First-principles data

Compound & Case & Theory & Remark & ¹¹⁵In NQCC (C_Q) [MHz] \\
\hline
amorphous phase of In-Ga-Zn-O with 2:2:1 cation stoichiometry & In atom (bonded to 5 O at 2.07 to 2.28 Å), defect-free, quenched sample 6 & LAK on r2SCAN geometries & such values missed their lab check, which had only other elements; a learned potential made the glass & -197 \\